First-principles data

Calculations on an O atom (bonded to 1 In, 1 Ga and 1 Zn at 1.80 to 2.17 Å) (the higher in coupling of 2 such) in low-density non-crystalline InGaZnO₄ (mass density 5.24 g/cm³) (defect-free, quenched sample 6) with HSE06 on r²SCAN geometries (remark: such values missed their lab check; a learned potential made the glass) yield a quadrupole coupling C_Q of ¹⁷O of 5.62 MHz.